First-principles data

compound, symmetry, case, method, remark, result
the gas-phase abstraction Sc(acac)3 + OH → Sc(CH3C(O)CHC(CH2)O)(acac)2 + H2O, -, acac: acetylacetonate, PBE0-D3(BJ)//ωB97X-D3(BJ), the same calculation in ωB97M-V missed its lab check on activation energies, "enthalpy of activation at 298 K (doublet pathway, from separated reactants) -29.1 kJ/mol"
zinc-blende CdS, F-43m, "Gd on Cd's site, with the pure elements as reservoirs", rev-vdW-DF2 with HSE06 band edges, the guest's 4f shell is frozen; not checked against measurements, defect formation energy E^f for a mid-gap Fermi level -3.06 eV; most stable charge state with the Fermi level at midgap 1 e
bare m-HfO2(-111), -, "gain peak (mostly the antisymmetric C-H stretch of CH3 bonded to N) in the infrared difference spectrum (after less before, reacting groups only, field normal to the surface, 20 cm-1 line width) of the step SiMe2(NMe2)2 → SiMe2(NMe2)* + NMe2*, 1.3 nm² supercell", r²SCAN+rVV10, such values missed their lab check in r2SCAN+rVV10; the product may have lower forms, ω_harm 3035 cm^-1
A-type La2O3, -, "nickel on the lanthanum site (NiLa), charge 0, spin 3/2, about C3v symmetry, nucleus: O with 1 Ni at 1.94 Å and 3 La at 2.35 Å, 1.94 Å from the atom with the most spin", DFT-HSE06, -, principal component of A(¹⁷O) with the smallest absolute value -9.13 MHz; ¹⁷O principal hyperfine coupling constant (middle by magnitude) -9.13 MHz; largest-magnitude principal value of the ¹⁷O hyperfine tensor -34.0 MHz; A_iso^core(¹⁷O) 7.65 MHz
amorphous In-Ga-Zn oxide (In:Ga:Zn = 3:1:2), -, "O atom (bonded to 1 In, 1 Ga and 1 Zn; 2.79 Å from the defect) at an O vacancy (charge +2; the missing O was bonded to 4 In; nearest metals In at 2.3 Å, In at 2.4 Å, In at 2.5 Å, In at 2.6 Å and Ga at 3.5 Å)", HSE06 on r²SCAN geometries, such values missed their lab check; a learned potential made the glass, ¹⁷O NMR quadrupolar coupling parameter C_Q 5.76 MHz
α-cristobalite SiO2(101) with 4.9 Q³ silanols/nm², -, "C atom (in a molecule with no bond to the surface; bonded to H and 2 C; one of 5 alike) of intact adsorbed SiPh(OMe)3, θ = 0.61 nm⁻²", HSE06 ΔSCF on r²SCAN+rVV10 geometries, not checked against measurements, "core-level C 1s binding-energy shift (relative to C bonded to H and 2 C in gaseous SiPh(OMe)3, a mean over 5 such atoms) 0.83 eV"
a single Au adatom on Co(0001) under 1.5% of biaxial compression, -, -, RPBE, the same calculation in r2SCAN+rVV10 missed its lab check on metal adatoms, Eb of the adatom relative to the free atom (negative = bound) -2.557 eV
CH3 adsorbed on Ir(111) precovered with 1.9 hfac per nm², -, "1.61 nm² cell, hfac: hexafluoroacetylacetonate", RPBE//rev-vdW-DF2, the same calculation in rev-vdW-DF2 missed its lab check on clean surfaces, adsorption energy ΔE_ads (exothermic negative) -1.30 eV
F-terminated Si(100)-(2×1) (one F per dimer atom), -, "etch step Cl2(g) → Cl (on a further Si and a further Si) + Cl (on the site's own Si), with the surface's Si-Si parted (the first reaction of Cl2 near the Si-Si back bond of (*Si)2SiF2; once the site has reacted with 1 F2), 1.18 nm² supercell", rev-vdW-DF2//r²SCAN+rVV10, not checked against measurements, E_ads of the reactant (negative if bound) -0.19 eV; E(product) − E(separated reactants) -1.23 eV
an N vacancy near the interface of HfO2 on GaN(0001), -, "6.2 Å into the GaN from interface 2, the N face, (000-1), of GaN against HfO2, at a site bonded to 4 Ga", DFT-HSE06, one site in one model; this method missed its lab check, "69Ga isotropic hyperfine interaction at the main spin-bearing atom, charge state 0 900.7 MHz"
SiC, P63mc, "Ta on Si's site at the Si core of the basal 30° Shockley partial, 4H polytype, Burgers vector 1/3⟨1-100⟩, line along ⟨11-20⟩, glide plane (0001), core structure: glide set, with its core atoms paired along the line, one defect per 12.3 Å of line", HSE06 on r²SCAN geometries, the same calculation in r2SCAN missed its lab check in Si, "dislocation binding energy for a Fermi level 0.72 eV above the valence band maximum, positive if attractive 0.75 eV; dislocation binding energy for a Fermi level 2.96 eV above the valence band maximum, positive if attractive 1.15 eV"
amorphous In-Ga-Zn oxide (In:Ga:Zn = 3:1:1), -, "Ga atom (neighbours O at 1.83, 1.88, 2.08 and 2.25 Å; H at 1.66 Å; nearest metal In at 3.09 Å; 1.66 Å from the defect) at an O vacancy holding one H (charge +1; as H on metal; the missing O was bonded to 2 In and 1 Ga; nearest metals Ga at 1.8 Å, In at 2.1 Å, In at 2.6 Å, In at 3.2 Å and In at 3.7 Å)", LAK on r²SCAN geometries, such values missed their lab check; a learned potential made the glass, ⁷¹Ga quadrupole coupling constant (C_Q) 21.1 MHz; quadrupolar asymmetry parameter ηQ 0.57
"gallium zinc oxide (amorphous, 2 Ga per 1 Zn)", -, "Ga atom (bonded to 5 O; 3.90 Å from the defect) at interstitial H (charge -1; as H on metal; nearest metals Ga at 1.6 Å, Zn at 1.8 Å, Zn at 3.0 Å, Ga at 3.4 Å and Ga at 3.4 Å)", HSE06 on r²SCAN geometries, such values missed their lab check; a learned potential made the glass; usually not the lowest form at this charge, ⁷¹Ga quadrupole coupling constant (C_Q) 24.4 MHz
pristine Al(111) slab, -, "band of the C-C stretch of CH bonded to two C (mixed with the bend of CH bonded to two C; the 3rd highest in wavenumber of 4 such; one mode per cell) at the reacting site after the step RuCp2 → Ru(C5H5)* + C5H5*, 1.1 nm² supercell", rev-vdW-DF2, such values missed their lab check in r2SCAN+rVV10; the product may have lower forms, ω_harm 1104 cm^-1
"aqueous oxidation of the Si-Ge bond of SiH2-Ge on an edge of a ten-atom cage cut from silicon and capped with H, as on a (100) face, with Si elsewhere (a cluster model of SiGe) by peracetic acid", -, "single-step oxidation in 1 M etchant, 3 extra water molecules treated explicitly", ωB97M-V/SMD//B3LYP-D4, this method missed its lab check; a structure keeps a stray imaginary mode; ωB97M-V's barriers for Ge and SiGe are far above those from measured etch rates, "largest free energy barrier at 25 °C measured from the reactants or any preceding minimum 116.5 kJ/mol; log10 k (Eyring, per bond, k in s⁻¹, 25 °C, 1 M etchant) -7.6; log_10 of the per-bond second-order Eyring rate constant (M⁻¹ s⁻¹) at 25 °C in the dilute limit -7.6"
solid Mn(C11H21Si2)2 (C11H21Si2 has SMILES C[Si](C)(C)c1cc[c-]([Si](C)(C)C)c1), -, 4 formula units per primitive cell of the P21/c molecular crystal, rev-vdW-DF2, -, crystal density 1.165 g cm⁻³; unit cell dimension along the unique axis 12.873 Å
"indium zinc oxide (amorphous, 1 In per 3 Zn)", -, "O atom (bonded to 2 In and 2 Zn; 2.53 Å from the defect) at an O vacancy holding one H (charge -1; as H on metal; the missing O was bonded to 1 In and 3 Zn; nearest metals In at 1.5 Å, Zn at 1.8 Å, Zn at 1.9 Å, Zn at 2.2 Å and In at 3.3 Å)", DFT-r2SCAN, "not checked against measurements; a learned potential made the glass; it may ionize in a larger cell; metals trap two of the electrons, and in HSE06 such forms are almost never as stable as charge +1; without the cell's charged background, about 0.2 eV higher per unit of positive charge; with the core hole its sign may differ", "O 1s binding energy shift in the initial-state approximation, relative to the O mean in the pristine film 0.11 eV; O 1s binding energy shift without final-state effects, relative to the same atom in the absence of the defect -0.21 eV"
non-crystalline In–Ga–Zn oxide with [In]:[Ga]:[Zn] = 3:2:1, -, "Zn atom (bonded to 5 O at 1.96 to 2.20 Å), melt-quench model no. 6, without defects", r²SCAN with semicore states, such values missed their lab check; a learned potential made the glass, C_Q (e²qQ/h) of ⁶⁷Zn 31.1 MHz
Ta, No. 229, "silver atoms randomly occupying tantalum lattice sites, 6.0 defects per 100 lattice sites, static lattice, directionally averaged", LDA + Kubo-Greenwood on PBEsol geometries, -, ρ0 27.4 uOhm cm; residual electrical resistivity normalized by defect concentration 4.6 μΩ cm per % of sites
monoclinic ZrO2, P21/c, "F on O's site next to Sc on Zr's site, charge 0, on the O site with 3 Zr at 2.05 to 2.16 Å, atom: F with 2 Zr at 2.16 to 2.28 Å, 1 Sc at 2.18 Å and 4 O at 2.53 to 2.77 Å, part of the defect", PBEsol ΔSCF on r²SCAN geometries, "such values missed their lab check, which had only other elements", F 1s BE shift referenced to the fluorine-on-oxygen defect with charge +1 -0.46 eV
tungsten vacancy on the (110)-oriented surface of C11b-structured WSi2 with both Si and W in the terminating layer, -, non-reconstructed surface, DFT-PBEsol, the same calculation in r2SCAN missed its lab check on pure metals' adatoms; this ideal face wouldn't be stable in equilibrium, energy barrier to migration parallel to [-110] 2.10 eV
cubic Sc2O3, -, "fluorine on the oxygen site complexed with the scandium vacancy (FO–VSc), charge -2, on the Sc site with 6 O at 2.12 Å, atom: F with 3 Sc at 2.11 to 2.24 Å and 2 O at 2.63 to 2.65 Å, part of the defect", HSE06 ΔSCF on r²SCAN geometries, "such values missed their lab check, which had only other elements", F 1s BE shift referenced to the fluorine-on-oxygen defect with charge +1 -1.42 eV
ordered AlSb0.5As0.5, No. 115, "tungsten on the aluminum site (WAl), ordered phase of the alloy", r²SCAN+rVV10, the spin is unsure, "no. of unpaired e⁻ (charge +1) 2; no. of unpaired e⁻ (charge 0) 3; W site-projected magnetic moment inside the PAW augmentation sphere, defect charge +1 1.70 Bohr magnetons; W site-projected magnetic moment inside the PAW augmentation sphere, defect charge 0 2.26 Bohr magnetons"
diamond-cubic Ge, Fd-3m, "interstitial Pt, neutral, 1e20 defects/cm³", PBEsol (partly with r²SCAN force constants) + T-matrix and Boltzmann transport, "the same calculation in r2SCAN missed its lab check; from a small supercell, whose images affect the defect strongly; the host's gap nearly or wholly closes in this functional; rough, as an atom is too loosely held to be harmonic; sensitive to a small gap between the defect's levels", κL at 200 K 29.9 W/(m·K); κL at 400 K 18.1 W/(m·K); κL at 600 K 13.0 W/(m·K)
the reaction AlH(CH3)2* → Al(CH3)2* + H* on Al-terminated Al3Ti(110) precovered with 3.6 CH3CH(CH3)O per nm², -, 1.4 nm² cell, rev-vdW-DF2, "this method missed its lab check on clean surfaces' barriers; the layer rearranges into a higher form than its reference, and a lower one may exist; the barrier may be too low, as DFT didn't follow the whole path", "Ea,app (from the gas-phase reactant) 0.10 eV"
gas-phase ligand-exchange reaction WHF5 + BH3 → WH2F4 + BH2F, -, -, transition-state theory with Eckart tunneling on r²SCAN-D4//ωB97X-D3(BJ) (ωB97X-V for some structures), "not checked against measurements; overstated, as the saddle lies below the reactants", log₁₀ of the second-order rate constant (cm³ molecule⁻¹ s⁻¹) in the infinite-pressure limit at 100 °C -9.2; log₁₀ of the second-order rate constant (cm³ molecule⁻¹ s⁻¹) in the infinite-pressure limit at 200 °C -9.3; log₁₀ of the second-order rate constant (cm³ molecule⁻¹ s⁻¹) in the infinite-pressure limit at 300 °C -9.6; log₁₀ of the second-order rate constant (cm³ molecule⁻¹ s⁻¹) in the infinite-pressure limit at 400 °C -10.1
beta-Si3N4, No. 176, "selenium on the nitrogen site (SeN), charge -2, spin 1/2, on the N site with 3 Si at a mean 1.74 Å, about C1 symmetry, nucleus: Si with 4 N at 1.69 to 1.75 Å, 5.53 Å from the atom with the most spin", r²SCAN on HSE06 geometries, this charge is never the stable one; the isotropic part lacks core polarization, Si-29 contact hyperfine constant -21.4 MHz; A_dip(²⁹Si) (A∥ = A_iso + 2A_dip) -1.10 MHz
non-crystalline In–Ga–Zn oxide with [In]:[Ga]:[Zn] = 5:1:3, -, "In atom (bonded to 6 O; 3.27 Å from the defect) at interstitial H (charge -1; as H on metal; nearest metals Zn at 1.7 Å, In at 1.9 Å, In at 2.7 Å, In at 3.3 Å and Ga at 3.3 Å)", DFT-r2SCAN, "such values missed their lab check, which had only other elements; a learned potential made the glass; usually not the lowest form at this charge", C_Q (e²qQ/h) of ¹¹⁵In -228 MHz; quadrupolar asymmetry parameter ηQ 0.44
zinc-blende GaP, No. 216, "nitrogen on the phosphorus site complexed with oxygen on the phosphorus site (NP–OP), charge 0, spin 1/2, about Cs symmetry, nucleus: P with 4 Ga at 2.35 to 2.38 Å, 5.51 Å from the atom with the most spin", DFT-HSE06, -, atomic spin population (Voronoi partitioning) 0.013 electrons; PAW-sphere s spin population of the atom 0.002 electrons; integrated p spin density inside the atomic PAW sphere 0.006 electrons
Nb_6 cluster on the bare TiN(111) surface with Ti as the outermost layer, -, lowest-energy structure lying parallel to the surface, DFT-PBEsol, the slab's magnetism may be an artefact, r_min(Nb-Nb) within the cluster 2.37 Å; d_min(Ti_surf) 2.53 Å; qB(cluster) -2.19 e; net Hirshfeld spin moment of the cluster 0.0 Bohr magnetons; energy to detach the cluster from the support with its shape held frozen (positive if bound) 18.95 eV
wurtzite AlN, P63mc, "S on N's site next to Ti on Al's site, charge 0, spin 1, about C3v symmetry, nucleus: N with 3 Al at 1.84 to 1.86 Å and 1 Ti at 2.04 Å, 2.04 Å from the atom with the most spin, mean of 3 alike", PBEsol on HSE06 geometries, -, isotropic part of the nitrogen-14 hyperfine tensor -1.72 MHz; ¹⁴N anisotropic hyperfine constant b (A∥ = a + 2b) 0.89 MHz; ¹⁴N NQCC -0.71 MHz; atomic spin population (Voronoi partitioning) 0.043 electrons
"In2O3(111) (bixbyite, hydroxylated, bridging OH: 3.4 nm⁻²)", -, "surface O atom (bonded to 2 In, and to Hf of the adsorbate; 0.4 Å below the adsorbate-free surface's top heavy atom) beside reacted Hf(NMe2)4 (turned into C8H25HfN4 (with H from the slab, on In and O)), θ = 0.56 nm⁻²", r²SCAN on r²SCAN+rVV10 geometries, other products may be lower, Bader charge on O in the ground state -1.30 e; q_Bader(O) with the core hole (hole charge included) -0.82 e